First-principles data

With r2SCAN, we obtain for tetragonal Ir₃Sc₂Y (P4/mmm, no. 123) a width of the hyperbolic region of 0.00 eV and a mean imaginary part of the interband dielectric function from 800 to 2500 nm of 49. With r2SCAN, we obtain for Rh2Ir3Cu (C2/c) a real part of the dielectric function at 633 nm of -30 and an imaginary part of the dielectric function at 633 nm of 34. With r2SCAN, we obtain for LaPtAl6 (P4/mmm) a bulk elastic modulus of 96 GPa. Calculations on hexagonal Am₃AlNiS₇ (P6₃, no. 173) with r2SCAN yield a density of states effective mass for electrons of 13 m₀, an effective density of states in the conduction band at 300 K of 1.2e+21 per cm³, a spacing of the two lowest conduction bands in the spin channel of the CBM of 0.00 eV, an energy distance to the bottom of the conduction band of opposite spin of 0.92 eV, a hole effective mass of 8.2 m₀ and a hole DOS mass m_dh of 7.3 m₀.